Simulation summary

* ZrTi2SiO8 (100) in Cmmm, orthorhombic, 9.5-Å-thick slab: HISS (remark: doubtful: it includes the strain energy of another functional's geometry) surface energy 1.2 J/m2
* WPt5 in R32, rhombohedral, V_Pt^{×} defect (next to 10 Pt and 2 W), supercell of 24 atoms: r²SCAN density of states within about 0.4 eV of the Fermi level 0.797 states/eV per atom
* w-aluminum nitride: r²SCAN onset of strong absorption (10 per μm) 6.219 eV, reflectance at 589 nm 12.13 %, refractive index at 589 nm 2.069, extinction coefficient at 589 nm 0.000, refractive index at 193 nm 2.759, extinction coefficient at 193 nm 0.176; vs measured: refractive index 2.15 (at 413.3 nm)
* MgTi4N5 in Immm, orthorhombic: r²SCAN density of states within about 0.4 eV of the Fermi level 0.308 states/eV per atom
* YInN2 in Pmmm, orthorhombic: GGA-PBEsol formation energy -0.9 eV/atom
* Rh3Pd (110) in P4/mmm, tetragonal, 7.6-Å-thick slab: BLYP (remark: doubtful: it includes the strain energy of another functional's geometry) surface energy 1.5 J/m2
* Ti12Al2SnPb in P3m1: vdW-DF3-opt1 calculated band gap 0.0 eV
* VPt3S3Se5 in Cm, monoclinic, 2D sheet, number of layers: 2: r²SCAN net magnetic moment 0.1 μB/atom